formula  space group  method  density of states N(E) averaged over approximately EF ± 0.2 eV [states/eV per atom]  modulus of rigidity (Hill average) [GPa]  aggregate Young's modulus Y (VRH) [GPa]  elastic tensor component C11 [GPa]  elastic tensor component C12 [GPa]  elastic tensor component C13 [GPa]
SrMgAl₃  I-4m2  PBEsol  0.270  38.23  91.77  85.29  34.21  27.16
V₂W₃C₂N₃  P-6m2  PBEsol  0.278  246.5  606.0  687.4  192.2  192.2